DFT results

Formula; Space group; Functional; Mean distance from Zr to its 6 nearest neighbours [Å]
monoclinic WTiZr2S8; C2/m, #12; r2SCAN; 2.553